First-principles data

According to r²SCAN, MgCa2F6 in P-31m (+1.5% uniaxial strain along [0001]) has a mean lateral strain ε_lat of -0.434 %.
At the r²SCAN level, Zn₆AuPdIr₄ in I4/mmm, tetragonal (+2% [001] uniaxial strain) shows a mean lateral strain ε_lat of -0.755 %.
According to r²SCAN, InGaN2 in P3m1 (-3% uniaxial strain along [0001]) has a mean lateral strain ε_lat of 0.845 %.
At the r²SCAN level, In4AsPSb2 in I-4 (+2% uniaxial strain along [001]) shows a mean lateral strain ε_lat of -0.680 %.